Calculated properties

The removal of one surface atom as CuCl(g) on Cl adsorbed on clean Cu(100), coverage 1.0 nm⁻² (1.01 nm² cell) was studied in r2SCAN+rVV10 (remark: not checked against measurements; an upper bound), where its removal energy at the easiest site found, with any ligands taken from the surface equals 4.59 eV.

the transfer of one hydrogen atom from adsorbed Mo(OH)N to the Mo/N-terminated β-Mo2N(001) surface to leave adsorbed MoON was studied in harmonic transition-state theory on rev-vdW-DF2 (remark: this method missed its lab check on barriers), where its log₁₀ of the forward rate constant k_f (s⁻¹) at 200 °C equals 1.9, its log₁₀ of the forward rate constant k_f (s⁻¹) at 300 °C equals 3.8, its log₁₀ of the forward rate constant k_f (s⁻¹) at 400 °C equals 5.2 and its log₁₀(k_−1/s⁻¹), reverse step, per site with θ = 1 for each reacting adsorbate, T = 300 °C equals 0.8.

the reaction CH2NCH* → CH2N* + CH* on Si-terminated tetragonal MoSi2(112) was studied in r2SCAN+rVV10//rev-vdW-DF2 (remark: not checked against measurements; the surface itself rearranges), where its reaction energy at infinite separation of the adsorbed species equals -0.66 eV.

gaseous In(OEt) (name: ethoxoindium) was studied in ωB97M-V without VV10//ωB97X-D3(BJ) (remark: not checked against measurements), where its static electronic polarizability (α_xx + α_yy + α_zz)/3 equals 11.0 Å3.

Within r2SCAN+rVV10//rev-vdW-DF2, Al(CH3CH(CH2)CH3)3I adsorbed on Al-terminated θ-CuAl2(001) (remark: the same calculation in rev-vdW-DF2 missed its lab check) is found to have a ΔE_form (ref. Al(s), CH4(g), HI(g), H2(g)) of 5.75 eV.

Within ωB97X-D3(BJ), gaseous InMe2(SiH3)⁻ (doublet, anion of: dimethyl(silyl)indium) is found to have an In Hirshfeld charge of 0.07 e, a Hirshfeld partial charge on each Me ligand of -0.34 e, a Hirshfeld charge of the silyl group of -0.39 e, an integrated spin density on the In atom (Hirshfeld partitioning) of 0.71, a Hirshfeld N_α − N_β for each methyl ligand of 0.08 and a Hirshfeld spin on the silyl ligand of 0.14.

Within harmonic transition-state theory on r2SCAN+rVV10//rev-vdW-DF2, the elementary step SiHBr2* + * → SiHBr* + Br* on Mo(111) (remark: the same calculation in rev-vdW-DF2 missed its lab check on barriers; a reactant or product has no intact minimum; further bonds break past the saddle) is found to have a log₁₀ of the forward rate constant k_f (s⁻¹) at 200 °C of 11.1, a log₁₀ of the forward rate constant k_f (s⁻¹) at 300 °C of 11.4 and a log₁₀ of the forward rate constant k_f (s⁻¹) at 400 °C of 11.6.

An O atom (bonded to 3 Ga; 3.05 Å from the defect) at an O vacancy (charge 0; the missing O was bonded to 2 Ga and 1 Zn; nearest metals Ga at 1.5 Å, Ga at 1.7 Å, Zn at 2.2 Å, Ga at 3.2 Å and Ga at 3.3 Å) in a-Ga-Zn-O (cation ratio Ga:Zn = 2:1) was studied in LAK on r2SCAN geometries (remark: such values missed their lab check; a learned potential made the glass), where its ¹⁷O C_Q equals 4.92 MHz.

The (111) CTB in GaAs (space group F-43m, No. 216) (a rotation twin) was studied in r2SCAN meta-GGA (remark: not checked against measurements), where its planar fault energy equals 25.1 mJ/m² and its unrelaxed fault energy equals 26.0 mJ/m².

Si–O bond cleavage in Si(OSiH3)(OH)F-OSiH3 (a cluster model of SiO2) by HF together with H3O⁺ in aqueous solution (3 further explicit waters, etchant at 1 mol/L, its parts already together, associative path) was studied in PBE0-D3(BJ)/SMD//B3LYP-D4 (remark: this method missed its lab check), where its ΔG‡(25 °C, largest rise from reactants or any earlier minimum) equals 59.9 kJ/mol and its log10 of the per-bond transition state theory rate in s⁻¹ at 25 °C with 1 M preformed etchant complex equals 2.3.

Cr_C in C (space group Fd-3m, No. 227) (neutral, 2 unpaired electrons, 1e20 defects/cm³) was studied in PBEsol (partly with r2SCAN force constants) + T-matrix and Boltzmann transport (remark: the same calculation in r2SCAN missed its lab check; leaves out scattering by the defect's spin or reorientation; from a small supercell, whose images affect the defect strongly), where its mode-averaged phonon-defect scattering rate at ν = 4 THz equals 2.0 ns⁻¹, its mode-averaged phonon-defect scattering rate at ν = 6 THz equals 120 ns⁻¹, its mode-averaged phonon-defect scattering rate at ν = 8 THz equals 160 ns⁻¹, its mode-averaged phonon-defect scattering rate at ν = 12 THz equals 68 ns⁻¹, its mode-averaged phonon-defect scattering rate at ν = 16 THz equals 160 ns⁻¹ and its mode-averaged phonon-defect scattering rate at ν = 24 THz equals 110 ns⁻¹.

An O atom (bonded to 4 Zn; 2.78 Å from the defect) at interstitial H (charge -1; as H on metal; nearest metals Zn at 1.7 Å, Zn at 1.7 Å, Zn at 2.8 Å, Ga at 2.8 Å and Zn at 3.1 Å) in a-Ga-Zn-O (cation ratio Ga:Zn = 1:2) was studied in r2SCAN meta-GGA (remark: not checked against measurements; a learned potential made the glass; usually not the lowest form at this charge; without the cell's charged background, about 0.2 eV higher per unit of positive charge; with the core hole its sign may differ), where its O 1s binding energy shift without final-state effects, relative to the O average in the defect-free film equals -0.17 eV and its initial-state ΔBE(O 1s) vs. the same atom without the defect equals -0.10 eV.

the reaction N(CH3)2* → CH3NCH2* + H* on C54-TiSi2(111) was studied in non-spin-polarized r2SCAN+rVV10//rev-vdW-DF2 in VASP (remark: the same calculation in rev-vdW-DF2 missed its lab check; these minima needn't be the lowest), where its forward energy barrier measured from the nearest reactant-side minimum along the reaction path equals 1.286 eV and its E_a,rev from the local minimum directly following the TS equals 0.753 eV.

solid Zr(C11H19NSi)Cl2 (C11H19NSi has SMILES CC(C)(C)[N-][Si](C)(C)c1ccc[cH-]1) (molecular crystal, space group P-1, 2 formula units per primitive cell, hypothetical packing copied from the Ti analogue, an ordered model of a disordered crystal) was studied in rev-vdW-DF2 (remark: this method missed its lab check on differences between like compounds; this functional's sublimation energies depend on the pseudopotentials), where its energy of sublimation in the static-lattice approximation equals 107.4 kJ/mol, its molar enthalpy of sublimation at T = 298 K, taken as the electronic sublimation energy minus 2RT equals 102.4 kJ/mol, its intermolecular cohesive energy (molecules fixed in their crystal conformation) equals 110.6 kJ/mol and its molecular relaxation energy (gas-phase minimum minus isolated molecule at its crystal geometry) equals -3.3 kJ/mol.

The Hf_Al–N_i complex in wurtzite AlN (space group P63mc, No. 186) (charge -2, Cs symmetry, local vibrational mode: the 3rd highest of 3, mostly of atoms other than the defect's N) was studied in r2SCAN meta-GGA, where its Δω_harm (¹⁴N → ¹⁵N at the defect N) equals -2.4 cm^-1 and its ¹⁴N → ¹⁵N isotope shift of the harmonic frequency for an N atom 2.31 Å from the defect N atom equals -26.1 cm^-1.

Within r2SCAN-D4/SMD//B3LYP-D4, the aqueous reaction H3PO4 + [Si(OH)3(OAl(OH)3)]⁻ → [P(O)(OH)2(OAl(OH)3)]⁻ + Si(OH)4 (undissociated molecules at 1 mol/L in pure water, no explicit solvent) (remark: checked against only a few measurements) is found to have a ΔG_rxn at 25 °C of -33.6 kJ/mol.

Within r2SCAN-D4//PBE0-D3(BJ), the gas-phase reaction AsPhCl2 → AsCl2 + Ph (remark: not checked against measurements) is found to have a BDE at 298 K of 276.1 kJ/mol.

An F atom (bonded to Si of the surface; one of 2 alike) of reacted SF6 (split into F4S (with no bond to the surface) and 2 × F (on Si)) on H/Si0.5Ge0.5(100)-(2×1) with two H per dimer, one on each atom (coverage 0.82 per nm²) was studied in r2SCAN on r2SCAN+rVV10 geometries (remark: one random arrangement of the alloy; other products may be lower), where its ground-state Bader charge of F equals -0.87 e, its final-state partial charge on F from Bader analysis, including the charge of the core hole equals -0.07 e and its adsorbate's uptake of Bader electrons in response to core ionisation (overstates the charge transfer) equals 0.17.

single Zr atom on freestanding 1H-NbS2 monolayer with one S vacancy in the top S layer (where it lands from above, in a periodic sheet of 47 atoms) was studied in rev-vdW-DF2, where its work function of the atom-bearing side equals 5.41 eV.

the reaction NH2NH* → NHNH* + H* on Rh(211) was studied in harmonic transition-state theory on r2SCAN+rVV10//rev-vdW-DF2 (remark: the same calculation in rev-vdW-DF2 missed its lab check on barriers; the slab's lower magnetic state isn't used), where its log₁₀ of the forward rate constant k_f (s⁻¹) at 200 °C equals 5.2, its log₁₀ of the forward rate constant k_f (s⁻¹) at 300 °C equals 6.7, its log₁₀ of the forward rate constant k_f (s⁻¹) at 400 °C equals 7.7 and its log₁₀(k_−1/s⁻¹), reverse step, per site with θ = 1 for each reacting adsorbate, T = 300 °C equals 1.8.

Within HSE06 hybrid DFT, P_Al in α-Al2O3 (charge -3, spin 1/2, about C1 symmetry, nucleus: Al with 3 O at 1.79 Å, 2.31 Å from the atom with the most spin) (remark: this charge is never the stable one) is found to have a ²⁷Al quadrupolar coupling constant of 5.41 MHz, an asymmetry parameter η of 0.35, an integrated spin magnetization in the atom's Voronoi volume of -0.003 electrons, a s-projected spin magnetization within the atom's PAW sphere of -0.003 electrons and a spin-up minus spin-down p occupation in the atom's PAW sphere of -0.003 electrons.

A Mg atom (bonded to 5 O of the surface) of the adsorbed product of the step O-H* + O-Mg(C5H5)* → (O)2Mg* + CpH (earlier: MgCp2 binds at O-H and loses Cp as CpH) on amorphous InGaZnO4 surface at a coverage of 6.9 OH per nm² (coverage 0.86 per nm²) was studied in PBEsol ΔSCF on r2SCAN+rVV10 geometries (remark: not checked against measurements; one small patch, and a learned potential made the glass; the surface is metastable, as it has a lower form; the product may have lower forms), where its core-level Mg 2p3/2 binding-energy shift (relative to Mg bonded to 10 C in gaseous MgCp2) equals -1.56 eV.

the (21-31) twin boundary in hexagonal close-packed ruthenium was studied in r2SCAN meta-GGA (remark: this method missed its lab check), where its grain boundary energy equals 1.965 J m⁻² and its ΔV/A equals 0.30 Å.

Within harmonic transition-state theory on optB88-vdW//rev-vdW-DF2, the reaction Ti(CH3)* + H* → Ti* + CH4* on Si-terminated TiSi(210) (axes b < c < a) (remark: the same calculation in rev-vdW-DF2 missed its lab check on barriers; the saddle is only one stage's, and another may be higher; DFT didn't follow the whole path) is found to have a log10 k_fwd (s⁻¹ per site, unit coverages) at 200 °C of 7.8, a log10 k_fwd (s⁻¹ per site, unit coverages) at 300 °C of 8.8, a log10 k_fwd (s⁻¹ per site, unit coverages) at 400 °C of 9.6 and a log₁₀(k_−1/s⁻¹), reverse step, per site with θ = 1 for each reacting adsorbate, T = 300 °C of 10.8.